crystal & symmetry & case & theory & remark & result \\
\hline
wurtzite AlN & - & Ru interstitial, direction-averaged, defect charge +2, carrier-phonon scattering not included & HSE06 (partly with r2SCAN force constants) + T-matrix and Boltzmann transport & the same calculation in r2SCAN missed its lab check on dopants that give free carriers; the defect's scattering is probably a little low & phonon thermal conductivity at 300 K and a defect density of 1 × 10¹⁷ cm⁻³ 339 W/mK; κ_ph (T = 300 K, n_def = 1 × 10¹⁸ cm⁻³) 330 W/mK; lattice thermal conductivity at 300 K for a defect concentration of 1 × 10¹⁹ cm⁻³ 264 W/mK; lattice thermal conductivity at 300 K for a defect concentration of 1 × 10²⁰ cm⁻³ 117 W/mK; lattice thermal conductivity (LTC) with 1 × 10^21 defects/cm^3 at T = 300 K 33.9 W/mK \\
bixbyite In2O3 & - & In-site Ru, In site of S6 symmetry, q = +2, 3 unpaired e⁻, no free-carrier scattering, n_d = 1×10²⁰ cm⁻³ & HSE06 (partly with r2SCAN force constants) + T-matrix and Boltzmann transport & the same calculation in r2SCAN missed its lab check on dopants that give free carriers; leaves out scattering by the defect's spin or reorientation; the change in the bonds probably reaches beyond the atoms calculated & phonon thermal conductivity at 300 K with the defect's mass mismatch but unchanged force constants 12.7 W/mK \\
β-SiC & - & C-site Ti, 1×10²⁰ defects per cm³, +1 charge state, spin 1/2, Ti relaxed to an interstitial-like position next to its vacated site, excluding scattering by free carriers & r2SCAN + T-matrix and Boltzmann transport & this method missed its lab check on dopants that give free carriers; leaves out scattering by the defect's spin or reorientation; may not be converged in the phonon mesh & phonon thermal conductivity at 300 K with the defect's mass mismatch but unchanged force constants 303 W/mK \\
ZnInGaO4 & R3m & Sc on Ga's site, ordered model, neutral, 1e20 defects/cm³ & HSE06 (partly with r2SCAN force constants) + T-matrix and Boltzmann transport & the same calculation in r2SCAN missed its lab check; the real, disordered material conducts heat much less well & c-axis lattice thermal conductivity κ_L at 300 K 17.5 W/mK \\